Calculated properties

GGA-PBEsol predicts that ordered In0.5Ga0.5ScO3 (space group R3, #146) has a volume per atom of 11 Å3/atom.
GGA-PBEsol gives the neutral O_i defect in As2FeAlO6 (space group R3m, #160) (periodic cell with 40 atoms) a total spin moment m_s of the cell of 20 μ_B and a max. atomic spin moment m_s of 3.979 μ_B.
PET-OMat-S (machine-learned potential) predicts that ordered ZrSn0.5Ge0.5SiN4 (space group Pm, #6) has a formation enthalpy of -0.7 eV per atom.
LDA gives the neutral V_Sn defect in ordered Sn0.5Ge0.5O2 (space group P-3m1, #164) (periodic cell with 24 atoms) a total spin moment m_s of the cell of 4 μ_B and a max. atomic spin moment m_s of 0.631 μ_B.
GGA-PBE predicts that the Cs_Ba defect (7-fold site) in AlBa3As3 (space group Cmce, #64) (substitution level 1/12) (remark: doubtful: it includes the strain energy of another functional's geometry) has a ΔE_sub of 2.0 eV.
GGA-PBEsol predicts that the (11-20) surface of delafossite CuGaO2 (space group R-3m) (7.4 Å film) has a surface energy γ of 1.1 J/m2.
PBE+D3(BJ) gives a nanosheet of ordered SnS0.5Se1.5 (space group P-3m1, #164) (N = 2 layers) an EA of 5.3 eV.
GGA-PBE gives the neutral V_Bi defect in BiMgK (space group P4/nmm, #129) (24-site supercell, all Δμ = 0 relative to the elemental phases) a ΔE_f of 2.7 eV.
optB86b-vdW predicts that a nanosheet of boron nitride (space group P-6m2, #187) (N = 3 layers) has a cleavage energy E_cl of 0.5 J/m2.
GGA-PBEsol gives ordered W0.5Mo0.5N (space group P3m1, #156) a volume per atom of 12 Å3/atom.
GGA-PBEsol predicts that silicon carbide(010) surface (space group Cm, #8) (d_slab = 7.2 Å) has an average nearest-neighbor distance of 1.717 angstrom, a slab thickness between the outermost nuclei of 7.208 angstrom and a minimum distance between any two atoms of 1.405 angstrom.
r²SCAN+D3(BJ) predicts that a sheet of GeS2 (space group P42/nmc) (1 layer) has a cleavage energy E_cl of 0.3 J/m2.